a-In-Zn-O (In:Zn = 1:5) containing an O_i defect, at a site where it rests at charge 0 as a peroxide ion, with O bonded to Zn at 1.96 Å, Zn at 2.01 Å, Zn at 2.17 Å, and O bonded to Zn at 2.05 Å, In at 2.20 Å, Fermi level at the conduction band minimum, against ½O2
functional: DD-PBE0
remark: a learned potential made the glass; not checked against measurements, and a related check on crystals missed; one site in one model
E_form, charge state 0: 1.13 eV
E_form, charge state -2: -0.66 eV

SiFI₂ adsorbed on the Si-terminated TaSi₂(101̄2) surface
functional: r2SCAN+rVV10//rev-vdW-DF2
remark: the same calculation in rev-vdW-DF2 missed its lab check; some starts fell apart, so it may be short-lived
ΔE_form (ref. HF(g), SiH₄(g), HI(g), H₂(g)): -3.90 eV

CH3C(CH2)CH2 adsorbed on N-terminated ε-TaN(10-11)
functional: optB88-vdW//rev-vdW-DF2
remark: the same calculation in rev-vdW-DF2 missed its lab check
formation energy referenced to gas-phase CH₄ and H₂: 1.69 eV

WH2Cp adsorbed on W(110)
functional: rev-vdW-DF2
remark: this method missed its lab check
ΔEf (vs. W(s), CH₄(g), H₂(g)): 3.35 eV

CH on Si-terminated CoSi₂(111) with 8.1 O atoms per nm² preadsorbed, simulation cell of 1.12 nm² in the surface plane
functional: r2SCAN+rVV10//rev-vdW-DF2
remark: the same calculation in rev-vdW-DF2 missed its lab check on clean surfaces; the surface itself rearranges; the layer rearranges into a lower form than its reference; an adsorbed state may be short-lived; the layer has a lower arrangement that the search missed; the search may have missed a lower arrangement of the layer; may include a further rebuilding of the surface
formation energy referenced to gas-phase CH₄ and H₂: 1.53 eV
weakening of adsorption relative to the clean surface (positive if weaker): -0.37 eV

Rh(CH3C(O)CHC(CH2)O)(acac)2 adsorbed on Si-terminated MnP-type RhSi(011) (axes b < a < c), acac: acetylacetonate
functional: optB88-vdW//rev-vdW-DF2
remark: the same calculation in rev-vdW-DF2 missed its lab check
formation energy (reference phases: Rh(s), CH₄(g), H₂O(g), H₂(g)): 12.37 eV

F on O's site in amorphous In-Ga-Zn oxide (In:Ga:Zn = 4:1:1), at an O site originally bonded to Zn at 2.02 Å, In at 2.16 Å, In at 2.16 Å, In at 2.39 Å, Fermi level at the conduction band minimum, against ½F2 and ½O2
functional: r2SCAN
remark: a learned potential made the glass; not checked against measurements; one site in one model; in a larger cell the conduction band may take its electrons
E_form, charge state -1: 0.59 eV

CH₃CCCCH₂ adsorbed on the Al/Rh termination of RhAl(110)
functional: optB88-vdW//rev-vdW-DF2
remark: the same calculation in rev-vdW-DF2 missed its lab check
formation energy referenced to gas-phase CH₄ and H₂: 5.86 eV

AlF2 adsorbed on Mo(111)
functional: optB88-vdW//rev-vdW-DF2
remark: the same calculation in rev-vdW-DF2 missed its lab check
ΔEf (vs. Al(s), HF(g), H₂(g)): -5.11 eV

a-In-Zn-O (In:Zn = 1:3) containing an O_i defect, at a site where it rests at charge 0 as a peroxide ion, with O bonded to Zn at 1.98 Å, In at 2.13 Å, and O bonded to Zn at 1.95 Å, Zn at 2.16 Å, Zn at 2.19 Å, Fermi level at the conduction band minimum, against ½O2
functional: DD-PBE0
remark: a learned potential made the glass; not checked against measurements, and a related check on crystals missed; a single hole may be bound too weakly; one site in one model
E_form, charge state -1: -0.01 eV

HfI2 adsorbed on Si-terminated HfSi(210) (axes b < c < a)
functional: RPBE//rev-vdW-DF2
remark: the same calculation in rev-vdW-DF2 missed its lab check
ΔEf (vs. Hf(s), HI(g), H₂(g)): -3.31 eV

single N₂ molecule in an interstitial position in amorphous 1:5 In-Ga oxide, EF = E_CBM, with respect to N₂(g), site bordering a void, geometry at charge 0: N₂ molecule, both N atoms without metal bonds
functional: HSE06
remark: a learned potential made the glass; not checked against measurements; without dispersion; one site in one model
E_form, charge state 0: 0.87 eV